Computed values

crystal; symmetry; method; theoretical lowest direct G₀W₀ quasiparticle gap including SOC [eV]; theoretical ΔEg (direct minus fundamental, SOC-corrected G0W0) [eV]
Ag2ZrTeO6; R-3, no. 148; G₀W₀@r2SCAN (with r2SCAN's spin-orbit coupling added); 3.71; 0.08
lithium gallium hydride (LiGaH4); I-4, no. 82; G₀W₀@r2SCAN (with r2SCAN's spin-orbit coupling added); 8.65; 0.98